DFT results

Crystal & Theory & Remark & Result \\
\hline
a single Pb adatom on Ag(111) & RPBE & the same calculation in r2SCAN+rVV10 missed its lab check on barriers & minimum activation energy for surface diffusion by hopping 0.034 eV \\
single W adatom on one pseudomorphic layer of Ir grown on Rh(111) & RPBE & not checked against measurements; the added element's arrangement is assumed & minimum activation energy for surface diffusion by hopping 0.579 eV \\
single Hf atom adsorbed on Mg(0001) & RPBE & the same calculation in r2SCAN+rVV10 missed its lab check on barriers; the adatom is partly embedded, or the surface buckles under it & minimum activation energy for surface diffusion by hopping 0.071 eV \\
isolated Co adatom on Mo(110) with 25% Ta in the top layer & r²SCAN+rVV10 & not checked against measurements; functionals disagree on its spin; the added element's arrangement is assumed & minimum activation energy for surface diffusion by hopping 0.557 eV \\
a single Bi adatom on Cu(110) & r²SCAN+rVV10 & this method missed its lab check on barriers & minimum activation energy for surface diffusion by hopping 0.285 eV; activation energy for surface diffusion by hopping, second-lowest-barrier direction 1.374 eV \\
single In adatom on F-terminated Si(111) (one F per surface Si atom) & PBEsol & the same calculation in r2SCAN+rVV10 missed its lab check on barriers; an idealized termination & minimum activation energy for surface diffusion by hopping 0.121 eV \\
a single Mo adatom on Ta(110) with Ge in a quarter of its top layer & r²SCAN+rVV10 & not checked against measurements; the adatom is metastable, as it's lower once it enters or rearranges the surface; it may sink or react before it hops; a lower route may have been missed; probably depends on the cell's size; the clean slab's structure differs between functionals; the added element's arrangement is assumed & minimum activation energy for surface diffusion by hopping 1.571 eV \\
single Os atom adsorbed on the pristine β-Si3N4(0001) surface & r²SCAN+rVV10 & this method missed its lab check on barriers; the surface is metastable, as it has a lower form & minimum activation energy for surface diffusion by hopping 2.941 eV \\
isolated Pd adatom on TiN(111) with O adsorbed at full coverage on the would-be N sites of the next layer & RPBE & the same calculation in r2SCAN+rVV10 missed its lab check on barriers; an idealized termination & minimum activation energy for surface diffusion by hopping 0.106 eV \\
single Pb atom adsorbed on Pd(100) & PBEsol & the same calculation in r2SCAN+rVV10 missed its lab check on barriers & minimum activation energy for surface diffusion by hopping 0.696 eV; exchange-mechanism migration barrier of the adatom at the surface 1.115 eV \\
isolated Ir adatom on monolayer-H-covered diamond(111), one H bonded to each top C atom & r²SCAN+rVV10 & this method missed its lab check on barriers; it has partly or wholly broken a bond of the surface & minimum activation energy for surface diffusion by hopping 1.306 eV \\
single H atom adsorbed on Ir(110) & PBEsol & the same calculation in r2SCAN+rVV10 missed its lab check on barriers & minimum activation energy for surface diffusion by hopping 0.153 eV; activation energy for surface diffusion by hopping, second-lowest-barrier direction 0.351 eV \\
single Ru adatom on monolayer h-BN under 3% of biaxial tension & HSE06//r²SCAN+rVV10 & the same calculation in r2SCAN+rVV10 missed its lab check on barriers & minimum activation energy for surface diffusion by hopping 0.374 eV \\
Y/AlN(10-10) (single adatom, bare surface) & r²SCAN+rVV10 & this method missed its lab check on barriers & minimum activation energy for surface diffusion by hopping 0.820 eV; activation energy for surface diffusion by hopping, second-lowest-barrier direction 2.689 eV \\
single Ag adatom on monolayer WSe2 under 1.5% of biaxial tension & r²SCAN+rVV10 & this method missed its lab check on barriers & minimum activation energy for surface diffusion by hopping 0.066 eV \\
single In atom adsorbed on Hf(0001) & r²SCAN+rVV10 & this method missed its lab check on barriers; the slab's magnetism may be an artefact & minimum activation energy for surface diffusion by hopping 0.180 eV \\